[r2SCAN] V_O–H complex near the a-Al2O3/a-InGaZn4O7 interface, at a depth of 0.4 Å in amorphous Al2O3 from interface 2 (remark: one site in one model; the defect moves or rebonds away from this site; a lower state of another sort isn't counted; an unsure charge correction; a lower structure may be missing; the passivant doesn't stay bonded at the defect; includes a wider rearrangement of the stack; not checked against measurements): binding energy (positive if bound) relative to interstitial H 4.5 Å into the amorphous Al2O3 (Fermi level at the VBM of amorphous InGaZn4O7) = -0.95 eV, binding energy (positive if bound) relative to interstitial H 4.5 Å into the amorphous Al2O3 (Fermi level at mid-gap of amorphous InGaZn4O7) = -0.95 eV, binding energy (positive if bound) relative to interstitial H 4.5 Å into the amorphous Al2O3 (Fermi level at the CBM of amorphous InGaZn4O7) = -0.95 eV